Calculated properties

DFT-r2SCAN run on pyrite-type ZnO₂ finished: net magnetic moment μ = 0.0 μB/atom
a fit to the RPA's screening (on r²SCAN's bands) run on ZnBeTe2 [I-42d] finished: screening parameter = 1.19 Å⁻¹
DFT-r2SCAN run on Rb3LaSb2O6 [P-3m1], (0001) surface finished: γ_surf = 0.2 J m⁻²
DFT-r2SCAN run on La₂Pt₄In₃ [Cmce] finished: mass per unit volume = 12.01 g/cm^3, energy above the convex hull of competing phases = 31 meV/atom, cohesive energy = 5.14 eV atom⁻¹, total density of states (TDOS) at E_F = 0.50 per eV per atom
DFT-r2SCAN run on CaPtIn₅ [P4/mmm], (001) facet (remark: on the In side of (001), nearest to In) finished: kinetic barrier to dissociative adsorption of H₂ gas with the r2SCAN meta-GGA = 0.73 eV, energy of the H₂ dissociation transition state with the r2SCAN functional = 0.73 eV, E_ads(dissociated H₂, adjacent fragments, r2SCAN) = 0.24 eV
the study of adsorption in BEEF-vdW (on RPBE's structures) run on Cu₃PSe₄ [P4̄3m], (110) facet finished: BEEF-vdW ensemble uncertainty in the H adsorption energy = 0.10 eV, Bayesian error estimate for the CO adsorption energy (BEEF-vdW) = 0.14 eV, σ_BEEF-vdW(ΔE_ads(H) − ΔE_ads(CO)) = 0.18 eV
DFT-r2SCAN run on NiPdTe [Pnma], (110) facet, no spin (remark: perhaps lowered by a distortion) finished: γ_surf = 0.7 J m⁻²
DFT-r2SCAN run on Ta4WSi3 [I4/mcm] finished: ΔH_f = -0.6 eV atom⁻¹
DFT-r2SCAN run on YMoN2 [Pnma] finished: mass per unit volume = 7.37 g/cm^3, energy above the convex hull of competing phases = -60 meV/atom, cohesive energy = 6.14 eV atom⁻¹, total density of states (TDOS) at E_F = 0.08 per eV per atom
LDA against the same mixture relaxed again run on La2Rh2In [C2/c], compare: mixture finished: LDA energy relative to the mixture of competing phases = 23 meV/atom
DFT-HSE06 run on AgZnGaTe₃ [I4̄2d] finished: calculated band-gap energy = 1.4 eV
a search for hops corrected in HSE06 (with a learned potential, which alone relaxed some or all structures) run on SrCrF4 [I4/mcm] (remark: here with no correction for the supercell's size) finished: HSE06 migration energy for vacancy-mediated F diffusion along the most favorable pathway = 0.243 eV
r²SCAN+rVV10 run on ScGe₃Te₆ [P2₁/m] finished: shear modulus of elasticity = 14 GPa, Young's modulus E = 36 GPa
r²SCAN+rVV10 run on InGa3(NO2)4(NO3)16 [I-4], (101) surface (remark: may be polar) finished: γ_surf = 0.3 J m⁻²
r²SCAN+rVV10 run on ordered Mg₀.₅Zn₀.₅SnAs₂ [I4̄], (001) facet finished: γ_surf = 0.9 J m⁻²
learned potential, on a structure that it relaxed and DFT didn't run on Zr₃CBi [Pnma], (010) facet, slab: large finished: MLIP adsorption energy of CO at the MLIP-relaxed geometry, without DFT relaxation = -3.02 eV
DFT-r2SCAN run on Ra₂AuScO₄ [P4/mmm] finished: mass per unit volume = 8.55 g/cm^3, energy above the convex hull of competing phases = -68 meV/atom, cohesive energy = 5.38 eV atom⁻¹
DFT-r2SCAN run on Nb₂O₃ [P6₃22] finished: mass per unit volume = 6.40 g/cm^3, cohesive energy = 6.75 eV atom⁻¹
HSE06 with spin-orbit coupling where it matters, at 300 K run on TbGa3(BO3)4 [R32] (remark: without spin-orbit coupling) finished: HSE06 electron DOS mass = 0.54 m_e
DFT-r2SCAN run on Au₂InBi [Pm], neutral Bi vacancy (VBi) finished: total magnetic moment change ΔM upon vacancy formation = 0.00 Bohr magnetons
DFT-r2SCAN run on Ruddlesden-Popper Sr₃Cr₂O₇ finished: mass per unit volume = 5.47 g/cm^3, energy above the convex hull of competing phases = 10 meV/atom, cohesive energy = 5.44 eV atom⁻¹, total density of states (TDOS) at E_F = 0.41 per eV per atom
DFT-r2SCAN run on VMnP₂ [Pmc2₁] finished: ΔH_f = -0.7 eV atom⁻¹
RPBE run on Ta₂CN [P4/mmm] (remark: −0.29 eV on another face) finished: adsorption energy of atomic nitrogen at the GGA-RPBE level = -0.04 eV
DFT-r2SCAN run on TlGaTe₂ [I4/mcm] finished: shear modulus of elasticity = 14 GPa, Young's modulus E = 36 GPa